- Cd$_4$Zn$_2$Se$_5$Te [P3m1]: HISS+SOC calculated minimum vertical band gap 0.778 eV, hole effective mass (harmonic mean over directions) 0.314 m0
- chalcopyrite zinc tin arsenide [I$\bar{4}$2d], -2.4% uniaxial strain along [001]: M08-SO calculated minimum vertical band gap 1.881 eV; vs experiment: unstrained ZnSnAs2 (I-42d): band gap 0.7 eV
- wurtz-kesterite copper zinc silicon sulfide, -2% uniaxial strain along [100]: DD-RSH-CAM calculated minimum vertical band gap 3.752 eV; vs experiment: unstrained Cu2ZnSiS4 (wurtz-stannite, Pmn21): smallest direct gap 3.48 eV (single crystal, E parallel to c, extrapolated to 0 K, piezoreflectance)
- stannite-type Cu$_2$CdGeTe$_4$: r2SCAN calculated minimum vertical band gap 0.155 eV
- AgAl3As2Te2 [P-4m2], +0.8% biaxial strain in the (100) plane: DD-RSH-CAM calculated minimum vertical band gap 1.786 eV
- SrHfV$_2$O$_8$ [C2/m], +1.5% uniaxial strain along [001]: r2SCAN0 calculated minimum vertical band gap 5.734 eV
- Sr3CaN2Cl2 [R-3m]: TASK calculated minimum vertical band gap 2.625 eV
- PtSeSO8 [Cm], -0.8% biaxial strain in the (010) plane: HSE06+D3(BJ) calculated minimum vertical band gap 3.717 eV